According to HSE06, Ni(H2PO2)2·6H2O (C2/c) has a calculated minimum direct band gap of 6.28 eV.
According to r2SCAN, RhAg7F12 (R-3) has an orbital-resolved DOS at EF for Ag 4d (eV⁻¹ per Ag atom) of 0.49, an orbital-resolved DOS at EF for Rh 4d (eV⁻¹ per Rh atom) of 1.91 and an orbital-resolved DOS at EF for F 2p (eV⁻¹ per F atom) of 0.21.